First-principles data

Task: estimate the HSE06 hybrid DFT result for ZrCu4Al8 in Immm.
Answer: DOS near EF (about ±0.4 eV) 0.275 states/eV per atom

Q: What does GGA-PBEsol give for Mg6Ga5N in R-3c?
A: The DOS near EF (about ±0.4 eV) is 0.279 states/eV per atom.

Q: What does GGA-PBEsol give for neutral V(Au) (next to 4 Ag and 8 Au) in Au2Ag in I41/amd (24-atom cell)?
A: The DOS near EF (about ±0.4 eV) is 0.313 states/eV per atom.

Q: What does DFT-LDA give for Sc3ZnAl3Ge2 in P31m?
A: The DOS near EF (about ±0.4 eV) is 0.482 states/eV per atom.

Task: estimate the optB86b-vdW result for NiPdGe in P-62m.
Answer: DOS near EF (about ±0.4 eV) 0.447 states/eV per atom

Task: estimate the r2SCAN+SOC result for YNp3H8 in Pm-3m.
Answer: DOS near EF (about ±0.4 eV) 0.466 states/eV per atom, largest atomic spin magnetic moment 3.625 μB and largest orbital moment magnitude on any atom 1.676 μB

Task: estimate the GGA-PBEsol result for Ir(Ru) (site 1 of 2) in Hf5Ru3 in P4/mmm (1 in 12).
Answer: DOS near EF (about ±0.4 eV) 0.694 states/eV per atom

Task: estimate the optB88-vdW result for BaSrPd2Zn2 in P-3m1.
Answer: DOS near EF (about ±0.4 eV) 0.413 states/eV per atom

Q: What does MS-PBEl give for Au(Ta) (site 1 of 2) in 4Hb-TaSe2 in P63/mmc (25% Au)?
A: The DOS near EF (about ±0.4 eV) is 0.625 states/eV per atom.

Task: estimate the r2SCAN meta-GGA result for neutral V(Ti) in TiTaGe in P31m (27-atom cell).
Answer: DOS near EF (about ±0.4 eV) 0.441 states/eV per atom

Q: What does r2SCAN meta-GGA give for In(Y) in YB4 in P4/mbm (1 in 8)?
A: The DOS near EF (about ±0.4 eV) is 0.126 states/eV per atom.

Task: estimate the r2SCAN-L result for RhIn5 in I4/mcm.
Answer: DOS near EF (about ±0.4 eV) 0.409 states/eV per atom

Q: What does r2SCAN meta-GGA give for Fe(Co) (site 1 of 3) in Co3Pt3Cu in R3m (8.33% Fe)?
A: The DOS near EF (about ±0.4 eV) is 0.804 states/eV per atom, the spin polarisation of the electronic states near the Fermi level is -57.72 %, the total spin moment per cell is 27.46 μB and the largest atomic spin magnetic moment is 3.285 μB.

Task: estimate the BEEF-vdW result for SrMg2Pt in R3m.
Answer: DOS near EF (about ±0.4 eV) 0.578 states/eV per atom

Task: estimate the GGA-PBEsol result for neutral Rh(Ni) (next to 4 Nb, 4 Ni and 4 Rh) in Nb2Rh3Ni3 in Pmmm (32-atom cell).
Answer: DOS near EF (about ±0.4 eV) 0.638 states/eV per atom

Task: estimate the optPBE-vdW result for Zr8CrFe2Pt in C222.
Answer: DOS near EF (about ±0.4 eV) 1.251 states/eV per atom and spin polarisation of the electronic states near the Fermi level -1.08 %

Task: estimate the WC result for Hf substituting for Ti in Ti2Co3Ni in R-3m (1 in 8) (remark: doubtful: the cells may be in different spin or electronic states, so their differences needn't come from the stated change).
Answer: DOS near EF (about ±0.4 eV) 1.353 states/eV per atom

Task: estimate the BEEF-vdW result for Au(Pt) in HfPtNi4 in F-43m (1 in 4).
Answer: DOS near EF (about ±0.4 eV) 1.148 states/eV per atom

Task: estimate the DFT-LDA result for Mn(Ir) in rutile-type IrO2 (1 in 8).
Answer: DOS near EF (about ±0.4 eV) 0.490 states/eV per atom, spin polarisation of the electronic states near the Fermi level -1.80 %, total spin moment per cell 1.9 μB and largest atomic spin magnetic moment 2.154 μB

Q: What does SCAN give for Hf6RhSn2 in P-62m?
A: The DOS near EF (about ±0.4 eV) is 0.789 states/eV per atom.

Q: What does r2SCAN+rVV10 give for ZrV4Ru5 in P4/mmm?
A: The DOS near EF (about ±0.4 eV) is 1.055 states/eV per atom.

Q: What does r2SCAN meta-GGA give for neutral Ni(Cu) in RuNiCu in P3m1 (27-atom cell)?
A: The DOS near EF (about ±0.4 eV) is 1.181 states/eV per atom.

Task: estimate the HSE06 hybrid DFT result for a neutral Cu vacancy (site 3 of 3) in Ca2Cu4GaSi3 in P-4m2 (30-atom cell).
Answer: DOS near EF (about ±0.4 eV) 0.325 states/eV per atom

Task: estimate the r2SCAN meta-GGA result for neutral V(O) (3-fold site) in BaNi2Sn2O7 in I4/mmm (24-atom cell) (remark: not the ground state).
Answer: DOS near EF (about ±0.4 eV) 0.057 states/eV per atom, spin polarisation of the electronic states near the Fermi level -48.06 %, total spin moment per cell 7.911 μB and largest atomic spin magnetic moment 1.682 μB

Q: What does GGA-PBEsol give for Ge13C in I-4m2?
A: The DOS near EF (about ±0.4 eV) is 0.105 states/eV per atom.

Task: estimate the BLYP result for Sr3NbTi2O9 in Cmmm.
Answer: DOS near EF (about ±0.4 eV) 0.189 states/eV per atom

Task: estimate the r2SCAN meta-GGA result for Zr3Ta2WC6 in P1.
Answer: DOS near EF (about ±0.4 eV) 0.290 states/eV per atom

Q: What does HSE06 hybrid DFT give for La2Zn5Al3 in C222?
A: The DOS near EF (about ±0.4 eV) is 0.348 states/eV per atom.

Task: estimate the r2SCAN meta-GGA result for Ta2W3S8Se2 in Cm.
Answer: DOS near EF (about ±0.4 eV) 0.219 states/eV per atom

Q: What does r2SCAN meta-GGA give for neutral V(Ba) (site 1 of 3) in LiBa5Nb4O15 in R-3m (25-atom cell)?
A: The DOS near EF (about ±0.4 eV) is 0.426 states/eV per atom.

Q: What does GGA-PBEsol give for CrPt4PdP in P4/mmm?
A: The DOS near EF (about ±0.4 eV) is 0.707 states/eV per atom, the spin polarisation of the electronic states near the Fermi level is 74.05 % and the largest atomic spin magnetic moment is 3.031 μB.

Q: What does r2SCAN meta-GGA give for neutral V(Al) (next to 6 Al, 3 Cu and 3 Nb) in NbMoCu2Al8 in P312 (36-atom cell)?
A: The DOS near EF (about ±0.4 eV) is 0.474 states/eV per atom.